Calculated properties

| compound | space group | case | theory | distance from F to its nearest atom (in the bulk, charge +1) [Å] | Löwdin charge of F (in the bulk, charge +1) [e] |
|---|---|---|---|---|---|
| silicon carbide (SiC) | P6₃mc | F_C at the C core of the basal-plane 90° Shockley partial dislocation, 4H polytype, Burgers vector 1/3⟨1-100⟩, line along ⟨11-20⟩, glide plane (0001), core structure: glide set, with the single-period reconstruction, one defect per 12.3 Å of line | DFT-r2SCAN | 1.79 | -0.42 |